According to r²SCAN, an O atom (bonded to 2 In and 1 Ga; 3.88 Å from the defect) at an O vacancy holding one H (charge +1; as H on metal; the missing O was bonded to 1 Ga and 2 Zn; nearest metals Ga at 1.7 Å, Zn at 2.2 Å, Zn at 2.3 Å, Ga at 3.2 Å and Ga at 3.4 Å) in a-InGaZnO4 (remark: not checked against measurements; a learned potential made the glass; without the cell's charged background, about 0.2 eV higher per unit of positive charge; with the core hole its sign may differ) has an initial-state O 1s core-level binding energy shift relative to the O average in the defect-free film of -0.42 eV and a defect-induced initial-state shift in the O 1s binding energy of the same atom of 0.10 eV.